| Compound | Symmetry | Functional | E_coh (RPA) [eV per atom] |
|---|---|---|---|
| quaternary Heusler MnFeCoGa | F-43m | the RPA on formation and cohesion (on r2SCAN's orbitals) | 3.49 |